Simulation summary

We ran DFT-PBEsol on intermetallic La5Ni2Ir3 (Immm, orthorhombic) and found that its crystallographic density Dx is 9.85 g/cm3 and its D(EF) is 0.57 per eV per atom.
When intermetallic MgAu8 (C2/m, monoclinic) is calculated with DFT (r2SCAN), the total magnetic moment per atom is 0.00 μB/atom.
When GaLiSi2N4 (I-4, tetragonal) is calculated with hybrid DFT (HSE06), the calculated bandgap is 4.57 eV.
When the (103) face of barium magnesium silicide (BaMg2Si2) (I4/mmm, tetragonal) is calculated with DFT (r2SCAN), the E_vac − EF is 3.26 eV.
We ran HSE (33% exact exchange) defect energies with mass action on ZnSe (dopant: N, doping density: 10^15.87/cm³, growth: 1000 °C at anion share 0.45) and found that its log10 of the p-type carrier density in 1/cm³ is 15.87 and its log10 of the compensating charge concentration in cm⁻³ is 12.87.
When CsGeI3 (R3m) is calculated with DD-r2SCANH with spin-orbit coupling, the bandgap difference (lowest direct − fundamental, DD-r2SCANH) is 0.00 eV.
When TaW6Mo2As (P4/nmm) is calculated with DFT (r2SCAN), the crystallographic density Dx is 15.97 g/cm3, the E_coh is 7.06 eV/atom and the D(EF) is 0.381 per eV per atom.
When beta-GaO(OH) (Pmn21) is calculated with DFT (r2SCAN), the static dielectric constant is 11.9.